r2SCAN gives Ta2VC3 (P4/mmm) a heat of formation of -0.66 eV per atom.
SCAN0 predicts that Al4NP2As (P-4m2) (on the lattice of Ga4NP2As) has a theoretical bandgap energy of 2.49 eV.
revTPSS gives Sr<sub>3</sub>ZnMg<sub>3</sub>Si<sub>2</sub> (strontium zinc magnesium silicide) (P-62m) (cell parameters taken from Sr<sub>3</sub>ZnAl<sub>3</sub>Si<sub>2</sub>) a theoretical bandgap energy of 0.00 eV.
PBEsol predicts that the Ag-Cu-Ga compound AgCuGa<sub>2</sub> (I4/mmm) has a theoretical bandgap energy of 0.00 eV.
PBEsol gives In<sub>5</sub>GaP<sub>5</sub>As (P3m1) (-1% biaxial strain parallel to (11-20)) an energy difference ΔE with respect to the unstrained lattice of 2.053 meV/atom and a mean in-plane stress σ<sub>∥</sub> (positive = tensile) of -1.325 GPa.
PBEsol predicts that NiAl5 (I4/mcm) has a min. optical phonon freq. at Γ (imag. as negative) of 126.0 1/cm, a basal-plane ρ<sub>e</sub>-ph at 300 K of 16.12 μΩ·cm, an e-ph resistivity at 300 K (I ∥ c) of 8.395 μΩ·cm, an electron-phonon coupling parameter of 0.245 and an electronic mean free path ℓ at 300 K of 14.92 nm.
SevenNet-l3i5 (machine-learned potential) gives Mn<sub>4</sub>BC (I422) a volume per atom of 8.7 Å3/atom.
PBEsol gives In<sub>2</sub>Al<sub>2</sub>PAs<sub>3</sub> (R3m) (+2.25% shear deformation between [1-100] and [11-20]) an energy difference ΔE with respect to the unstrained lattice of 1.449 meV/atom and a σ<sub>shear</sub> of 0.834 GPa.
r2SCAN+D3(BJ) predicts that Na<sub>2</sub>Ca<sub>2</sub>AsP (P-4m2) has an average high-frequency dielectric constant of 5.524, a long-wavelength refractive index n<sub>∞</sub> averaged over polarisation directions of 2.350 and a birefringence n<sub>∥</sub> − n<sub>⊥</sub> relative to the optic axis of 0.002.
r2SCAN predicts that Rb<sub>2</sub>CaSnO<sub>4</sub> (rubidium calcium tin oxide) (P2/m) has an electron effective mass of 0.34 m0.
r2SCAN+D3(BJ) predicts that Be<sub>4</sub>Te<sub>3</sub>Se (Amm2) has a volume per atom of 21.8 Å3/atom.
r2SCAN+D3(BJ) gives Hg<sub>3</sub>Zn<sub>2</sub>Te<sub>5</sub> (mercury zinc telluride) (I-4m2) (+2.4% axial strain in the [001] direction) an energy difference ΔE with respect to the unstrained lattice of 1.707 meV/atom and a uniaxial stress (tension positive) of 0.737 GPa.
LDA gives YGa<sub>4</sub>AlN<sub>6</sub> (yttrium gallium aluminum nitride) (P3m1) a volume per atom of 12.0 Å3/atom.
r2SCAN predicts that CdHg<sub>2</sub>ZnS<sub>4</sub> (cadmium mercury zinc sulfide) (Cm) has a heat of formation of -0.55 eV per atom.
PBEsol gives B19 MoRh (Pmma) a min. optical phonon freq. at Γ (imag. as negative) of 82.05 1/cm.
r2SCAN gives the La-Ag-Ga compound LaAg<sub>2</sub>Ga<sub>2</sub> (I4/mmm) a ρ(300 K) of 18.7 μΩ·cm.
WC gives Zn<sub>6</sub>PbS<sub>6</sub>Se (R3m) a volume per atom of 21.7 Å3/atom.
r2SCAN gives CaTaO<sub>3</sub> (calcium tantalum oxide) (Imma) a heat of formation of -3.06 eV per atom.
r2SCAN gives HgTaPd (P4/nmm) (on the lattice of HgHfPd) (remark: without LO-TO splitting) a highest-frequency Γ mode without LO–TO splitting of 161 1/cm.
BEEF-vdW predicts that Co<sub>8</sub>Al<sub>3</sub>C (cobalt aluminum carbide) (P422) has a density of electronic states g(E) within roughly 0.4 eV on either side of the Fermi level of 1.091 states/eV per atom, a spin polarization near E<sub>F</sub> of -62.89 % and a maximum spin magnetic moment on a single atom of 1.221 Bohr magnetons.
PET-MAD-S 1.6 (machine-learned potential) predicts that TiVSi<sub>2</sub>C<sub>4</sub> (Pm) has an incompressibility of 201 GPa.
PBEsol+DMFT gives VSe (vanadium(II) selenide) (P6<sub>3</sub>/mmc) (+2% [0001] uniaxial strain, lateral dimensions fixed) (remark: not the ground state) a theoretical bandgap energy of 0.73 eV.
PBEsol+D3(BJ) gives AgAlSiSe4 (I-4) an electron effective mass of 0.19 m0.
rev-vdW-DF2 gives the Ti-Co-Al compound TiCoAl<sub>2</sub> (Cmmm) a density of electronic states g(E) within roughly 0.4 eV on either side of the Fermi level of 0.762 states/eV per atom.
HSE06+BSE gives Fr<sub>3</sub>ScF<sub>6</sub> (francium scandium fluoride) (I4/m) (cell parameters taken from Fr<sub>3</sub>LuF<sub>6</sub>) a binding energy E<sub>b</sub> of the lowest-energy direct exciton of 1.671 eV, a lowest bright exciton energy of 6.282 eV and a RI at 589 nm (incl. excitons) of 1.590.
HSE06 predicts that RbHgF (rubidium mercury fluoride) (P4/nmm) (cell parameters taken from CsHgF) (remark: doubtful: it relaxed to a cell whose proportions differ from the given one's by over 8%) has a theoretical bandgap energy of 3.14 eV.
PBEsol gives Fe<sub>3</sub>Co<sub>4</sub>Ge (iron cobalt germanide) (P4/mmm) a heat of formation of -0.10 eV per atom.
GFN1-xTB (tight binding) predicts that rocksalt indium monoarsenide (-2% biaxial strain parallel to (001)) has a min. optical phonon freq. at Γ (imag. as negative) of 201.5 1/cm.
LDA gives LaIrGe<sub>3</sub> (lanthanum iridium germanide) (I4mm) a heat of formation of -0.77 eV per atom.
r2SCAN predicts that Ti<sub>3</sub>N (titanium nitride) (P6<sub>3</sub>22) has a heat of formation of -1.09 eV per atom.
r2SCAN gives Eu<sub>2</sub>O<sub>2</sub>S (P-3m1) a density of electronic states g(E) within roughly 0.4 eV on either side of the Fermi level of 0.703 states/eV per atom, a spin polarization near E<sub>F</sub> of 98.24 % and a maximum spin magnetic moment on a single atom of 6.101 Bohr magnetons.
PBEsol predicts that high-pressure orthorhombic iron tetraphosphide has a min. optical phonon freq. at Γ (imag. as negative) of 175.2 1/cm.